Computed values

Formula	Space group	System	Theory	Remark	Result
tetragonal TiCoMnSi$_2$	I$\bar{4}$m2, tetragonal	-	PBEsol	-	lowest optical phonon at the zone centre (negative if imaginary) 151.7 cm⁻¹
tetragonal Sn$_2$Al$_4$FeSc$_2$	I4/mmm, tetragonal	-	SevenNet-l3i5 (machine-learned potential)	-	lowest optical phonon at the zone centre (negative if imaginary) 49.87 cm⁻¹
tetragonal Co$_4$TaTi$_3$	P4/mmm, tetragonal	-	SevenNet-l3i5 (machine-learned potential)	-	lowest optical phonon at the zone centre (negative if imaginary) -25.54 cm⁻¹
monoclinic GaLuCl$_6$	C2, monoclinic	-	rev-vdW-DF2	-	lowest optical phonon at the zone centre (negative if imaginary) 49.78 cm⁻¹; onset of strong absorption (10 per μm) 3.712 eV; reflectance at 589 nm 11.75 %; refractive index at 589 nm 2.043; extinction coefficient at 589 nm 0.000; refractive index at 193 nm 2.368
tetragonal AgCo$_8$	I4/mmm, tetragonal	-	MACE-MPA-0 (machine-learned potential)	-	lowest optical phonon at the zone centre (negative if imaginary) 111.1 cm⁻¹
chalcopyrite lithium indium sulfide	-	-	PET-OMat-S (machine-learned potential)	-	lowest optical phonon at the zone centre (negative if imaginary) 88.43 cm⁻¹
PdCu4	Immm	-	PET-OMAD-S (machine-learned potential)	-	lowest optical phonon at the zone centre (negative if imaginary) 95.24 cm⁻¹
orthopyroxene magnesium metagermanate	-	biaxially strained by -2.25% in the (001) plane, cell otherwise fixed	HSE06	-	lowest optical phonon at the zone centre (negative if imaginary) 57.59 cm⁻¹
monoclinic Cu$_2$Rb$_2$Cs$_2$PAs	Pm, monoclinic	-	PET-OMat-S (machine-learned potential)	-	lowest optical phonon at the zone centre (negative if imaginary) 27.46 cm⁻¹
AgBiS2	P4mm	-	PBEsol+D3(BJ)	doubtful: it relaxed to a cell whose proportions differ from the given one's by over 8%	lowest optical phonon at the zone centre (negative if imaginary) 17.37 cm⁻¹
rhombohedral Ga$_3$Ru$_4$Mg	R$\bar{3}$m, rhombohedral	-	PET-OMat-S (machine-learned potential)	-	lowest optical phonon at the zone centre (negative if imaginary) 79.12 cm⁻¹
monoclinic ZrAuPO$_5$	C2/c, monoclinic	-	MACE-MPA-0 (machine-learned potential)	-	lowest optical phonon at the zone centre (negative if imaginary) -162.9 cm⁻¹
orthorhombic InAg$_3$Sb$_2$	Cmcm, orthorhombic	-	PET-OMAD-S (machine-learned potential)	-	lowest optical phonon at the zone centre (negative if imaginary) 28.11 cm⁻¹
Si2PN3	P21	-	MACE-MPA-0 (machine-learned potential)	-	lowest optical phonon at the zone centre (negative if imaginary) -173.4 cm⁻¹
PtPd2Cu6	C2/m	-	MACE-MPA-0 (machine-learned potential)	-	lowest optical phonon at the zone centre (negative if imaginary) 66.96 cm⁻¹
Pt2IrNiSi4	Pm	-	MACE-MPA-0 (machine-learned potential)	-	lowest optical phonon at the zone centre (negative if imaginary) 64.85 cm⁻¹